Within DFT (PBEsol), a (100) slab of monoclinic Ti3Zr2Ge4 [P21/c, No. 14] (13.0 Å slab) is found to have a surface energy σ of 1.90 J m-2.

Within BEEF-vdW, a (10-10) slab of hexagonal Al3TiZr2 [P63/mmc, No. 194] (14.0 Å slab) (remark: doubtful: it includes the strain energy of another functional's geometry) is found to have a surface energy σ of 1.72 J m-2.

Within HSE06 hybrid DFT, a (110) slab of tetragonal Ga5CoRh4 [P4/mmm, No. 123] (6.3 Å slab) (remark: doubtful: it includes the strain energy of another functional's geometry) is found to have a surface energy σ of 1.43 J m-2.

The (11-20) surface of TaCrAlC [P-6m2] (7.4 Å film) was studied in r2SCAN+rVV10, where its surface energy σ equals 2.85 J m-2.

Within DFT (PBEsol), a (010) slab of monoclinic NbCaBa2O6 [C2/m, No. 12] (8.9 Å slab) is found to have a surface energy σ of 0.98 J m-2.

Within WC, a (010) slab of monoclinic strontium titanium oxide [P21/m, No. 11] (7.7 Å slab) (remark: doubtful: it includes the strain energy of another functional's geometry) is found to have a surface energy σ of 0.88 J m-2.

Within DFT (PBEsol), a (010) slab of monoclinic gallium sesquisulfide [Cm, No. 8] (5.5 Å slab) is found to have a surface energy σ of 0.49 J m-2.

Within r2SCAN+D3(BJ), a (100) slab of orthorhombic strontium dioxide [Cmcm, No. 63] (10.3 Å slab) is found to have a surface energy σ of 0.53 J m-2.